Simulation summary

formula, space group, case, functional, result
GaAu6Y2, P-3m1, Au-197 Mossbauer data, DFT (r2SCAN), quadrupole splitting (Au) -0.79 mm/s; field gradient Vzz (Au) -7.31 ×10²¹ V/m²; field gradient's asymmetry (Au) 0.35
CdI2 on PbI2, -, -, r²SCAN+rVV10 with HSE06 band edges, electron barrier from the lower sheet into the upper 0.776 eV